First-principles data

When interstitial O near the interface of amorphous SiO2 on amorphous InGaZnO4 (2.9 Å into the amorphous InGaZnO4 from interface 2, bonded to 2 O + 1 Zn at charge +2, bonded to 1 In + 1 Si + 2 Zn at charge -2) is calculated with TASK (remark: one site in one model; a metastable level in HSE06; the glass itself may hold the carrier; includes a wider rearrangement of the stack; not converged with the cell's size; an unsure charge correction; its depth differs with its charge; the same calculation in HSE06 missed its lab check), the (-1/-2) charge transition level above the VBM of amorphous InGaZnO4 is 0.58 eV.